First-principles data

HSE06+D3 gives KRe<sub>8</sub>Te<sub>8</sub>Se<sub>8</sub>Cl<sub>31</sub> in P1 a mean atomic volume of 26.7 A^3/atom.
DFT-r2SCAN predicts that Ti9In4C6 in R-3m has a heat of formation of -0.82 eV/atom.
DFT-r2SCAN predicts that Sr4Ag3As4 in P63/mmc has a mean atomic volume of 26.4 A^3/atom.
DFT-r2SCAN predicts that PrRu2B2 in Fddd has a heat of formation of -0.57 eV/atom.
DFT-r2SCAN predicts that FeB-type YPt(102) surface has a surface energy σ of 1.29 J/m².
DFT-r2SCAN predicts that MnAs2 in Pa-3 has a shear modulus of 48 GPa and a Young's modulus (Y) of 120 GPa.
DFT-HSE06 gives CaLa<sub>2</sub>SiO<sub>6</sub> in Cmc2<sub>1</sub> a heat of formation of -3.32 eV/atom.
r2SCANh gives RaSiP<sub>2</sub> in C2/c a calculated direct gap E<sub>g</sub>^dir of 2.07 eV, a calculated SOC-corrected band gap of 1.64 eV, a volumetric mass density of 4.90 g/cm^3 and a signed distance to the hull of all other phases (positive above) of 20 meV per atom.
DFT (LDA) gives Na3SbS4 in C2 a volumetric mass density of 2.75 g/cm^3 and a signed distance to the hull of all other phases (positive above) of 57 meV per atom.
DFT-r2SCAN gives intermetallic Sc<sub>2</sub>WAl<sub>3</sub>(110) surface in P4/mmm a surface energy σ of 1.40 J/m².
r2SCAN+U predicts that K2NiO3 in Pnma has a mean atomic volume of 15.1 A^3/atom.
DFT-r2SCAN gives intermetallic SrNdCu<sub>4</sub> in C2/m a volumetric mass density of 6.49 g/cm^3 and a D(E<sub>F</sub>) of 0.546 per eV per atom.
DFT-r2SCAN predicts that a (001)-oriented surface of Ga<sub>2</sub>Ti<sub>2</sub>O<sub>7</sub> (gallium titanium oxide) in P2<sub>1</sub>/c has an IP of 7.98 eV.
DFT-r2SCAN predicts that Li<sub>4</sub>(BH<sub>4</sub>)(NH<sub>2</sub>)<sub>3</sub> in I2<sub>1</sub>3 has a volumetric mass density of 1.05 g/cm^3, a signed distance to the hull of all other phases (positive above) of 5 meV per atom and a cohesive energy (E<sub>coh</sub>) of 3.30 eV/atom.
r2SCAN+rVV10 predicts that CdS<sub>2</sub> (cadmium sulfide) in P2<sub>1</sub>/c has a mean atomic volume of 21.1 A^3/atom.
DFT-r2SCAN gives Sc<sub>3</sub>O<sub>2</sub>Se<sub>2</sub> in R-3m a shear modulus of 66 GPa and a Young's modulus (Y) of 166 GPa.
DFT-r2SCAN gives LiMgSn<sub>2</sub>Ta<sub>3</sub>WO<sub>16</sub> in P1 a heat of formation of -2.60 eV/atom.
DFT-HSE06 gives V<sub>2</sub>O<sub>5</sub> (vanadium oxide) in Pnma a calculated bandgap of 3.56 eV. Experimentally, V2O5 (Pmmn) has a band gap of 2.4 eV.
DFT-r2SCAN predicts that Ti2Co3Ga in P-3m1 has a net spin moment of 0.33 Bohr magnetons per atom.
HSE06+D3 gives K<sub>2</sub>SeS<sub>4</sub> in C2 a net spin moment of 0.00 Bohr magnetons per atom.
r2SCAN+rVV10 predicts that Cs<sub>2</sub>Cd<sub>6</sub>Te<sub>7</sub> (cesium cadmium telluride) in P4<sub>2</sub>nm has a bulk modulus B<sub>0</sub> of 23 GPa.
DFT-r2SCAN gives GaVO4 in P42/nmc a weighted surface energy of the Wulff shape of 0.58 J/m², a proportion of the equilibrium particle surface occupied by the dominant facet type of 67 %, a flatness of the equilibrium crystal habit of 1, an elongation of the Wulff shape of 1.95, a Wulff crystal sphericity of 0.83 and an energy of formation of a 5 nm nanocrystal of -2.238 eV/atom.
r2SCAN+U predicts that FeMo2O4 in I41/amd has a calculated direct gap E<sub>g</sub>^dir of 2.60 eV.
r2SCAN+D4 predicts that NbTe<sub>2</sub> (niobium telluride) in R-3c has a net spin moment of 0.00 Bohr magnetons per atom.
r2SCAN0 predicts that RbCa<sub>23</sub>Zr<sub>3</sub>TaO<sub>32</sub> in Cm has a volumetric mass density of 3.78 g/cm^3 and a signed distance to the hull of all other phases (positive above) of 32 meV per atom.
DFT-r2SCAN predicts that intermetallic HfZrAg<sub>2</sub> in P4mm has a net spin moment of 0.00 Bohr magnetons per atom.
DFT-r2SCAN predicts that the (01-11) surface of BaSr2As2 in P-3m1 (remark: on (01−11), N next to Sr, H to As and Sr) has an E<sub>a</sub>(NH<sub>3</sub>(g) dissociative adsorption, r2SCAN) of 0.12 eV, a NH<sub>3</sub> dissociation barrier relative to the adsorbed molecule at the r2SCAN level of 0.82 eV and a r2SCAN transition-state energy for NH<sub>3</sub> dissociation of 0.12 eV.
DFT-r2SCAN gives Sr<sub>3</sub>SnSeS<sub>3</sub>(010) surface in Pmn2<sub>1</sub> an IP of 4.40 eV.
DFT-r2SCAN predicts that Mg<sub>3</sub>In<sub>4</sub>Al<sub>3</sub>SnSbN<sub>12</sub> in P1 has a heat of formation of -0.63 eV/atom.
DFT-r2SCAN predicts that a neutral Zr monovacancy in Ba<sub>2</sub>ZrNbO<sub>6</sub> (barium zirconium niobium oxide) in P-3 has a total magnetic moment change ΔM upon vacancy formation of 0.00 μB.
DFT-PBEsol gives LaCo<sub>2</sub>Ge<sub>2</sub> (lanthanum cobalt germanide) in I4/mmm a volumetric mass density of 8.07 g/cm^3, a signed distance to the hull of all other phases (positive above) of -43 meV per atom and a D(E<sub>F</sub>) of 0.75 per eV per atom.
r2SCAN+rVV10 predicts that Sn<sub>2</sub>Te<sub>5</sub> (tin telluride) in R-3m has a volumetric mass density of 6.59 g/cm^3, a signed distance to the hull of all other phases (positive above) of 38 meV per atom, a cohesive energy (E<sub>coh</sub>) of 2.91 eV/atom and a D(E<sub>F</sub>) of 0.16 per eV per atom.